| formula | case | functional | remark | result |
|---|---|---|---|---|
| reaction [Bi(H₃SiO₄)(H₂O)₇]²⁺ ⇌ [Bi(H₃SiO₄)(OH)(H₂O)₅]⁺ + H₂O + H⁺ in aqueous solution | ligand, in any protonation state: silicate | PBE0-D3(BJ)/SMD//B3LYP-D4 with 12 explicit outer waters | the same calculation in ωB97M-V/SMD missed its lab check; the method's mean absolute error on like measurements is 2.2 log units | pKa at 25 °C 0.0 |
| loss of H⁺ from [Pt(NH₂OH)(H₂O)₃]²⁺ to form [Pt(NH₂OH)(OH)(H₂O)₂]⁺ in aqueous solution | ligand, in any protonation state: hydroxylamine | PBE0-D3(BJ)/SMD//B3LYP-D4 with no outer waters and a literature proton hydration energy | the same calculation in ωB97M-V/SMD missed its lab check; the method's mean absolute error on like measurements is 4.1 log units | pKa at 25 °C -2.0 |
| aqueous acid–base equilibrium [Zr(H₃SiO₄)₂(OH)₂(H₂O)₃] ⇌ [Zr(H₃SiO₄)₂(OH)₃(H₂O)]⁻ + H⁺ + H₂O | ligand, in any protonation state: silicate | r2SCAN-D4/SMD//B3LYP-D4 with no outer waters and a literature proton hydration energy | the same calculation in ωB97M-V/SMD missed its lab check; the method's mean absolute error on like measurements is 4.0 log units | pKa at 25 °C 4.5 |
| reaction [Ga(CH₃N₅)₂(OH)₂(H₂O)₂]⁺ ⇌ [Ga(CH₂N₅)(CH₃N₅)(OH)₂(H₂O)] + H₂O + H⁺ in aqueous solution | ligand, in any protonation state: 5-aminotetrazolate | r2SCAN-D4/SMD//B3LYP-D4 with 12 explicit outer waters | the same calculation in ωB97M-V/SMD missed its lab check; the method's mean absolute error on like measurements is 2.6 log units; a structure keeps a stray imaginary mode | pKa at 25 °C 4.1 |
| reaction [Cd(C₅H₇O₂)(H₂O)₅]⁺ ⇌ [Cd(C₅H₇O₂)(OH)(H₂O)₂] + 2 H₂O + H⁺ in aqueous solution | ligand, in any protonation state: acetylacetonate | ωB97M-V/SMD//B3LYP-D4 with no outer waters and a literature proton hydration energy | this method missed its lab check; the method's mean absolute error on like measurements is 4.1 log units | pKa at 25 °C 6.8; standard Gibbs energy of reaction at 25 °C 38.9 kJ/mol |
| solution equilibrium [Ce(NO₃)(H₂O)₈]^3+ <=> [Ce(NO₃)(OH)(H₂O)₆]^2+ + H₂O + H^+ (water as solvent) | ligand, in any protonation state: nitrate | r2SCAN-D4/SMD//B3LYP-D4 with 12 explicit outer waters | the same calculation in ωB97M-V/SMD missed its lab check; the method's mean absolute error on like measurements is 2.6 log units | pKa at 25 °C -6.3 |
| reaction [Sr(C₆H₅O₂)(H₂O)₇]⁺ ⇌ [Sr(C₆H₄O₂)(H₂O)₆] + H₂O + H⁺ in aqueous solution | ligand, in any protonation state: catecholate | PBE0-D3(BJ)/SMD//B3LYP-D4 with no outer waters and a literature proton hydration energy | the same calculation in ωB97M-V/SMD missed its lab check; the method's mean absolute error on like measurements is 4.1 log units | pKa at 25 °C 12.0 |
| the aqueous equilibrium [B(C2H3O2)(OH)2] + H2O ⇌ [B(C2H3O2)(OH)3]⁻ + H⁺ | ligand, in any protonation state: acetate | LC-ωPBE-D3(BJ)/SMD//B3LYP-D4 with no outer waters and a literature proton hydration energy | the same calculation in ωB97M-V/SMD missed its lab check; the method's mean absolute error on like measurements is 4.1 log units | pKa at 25 °C 6.4 |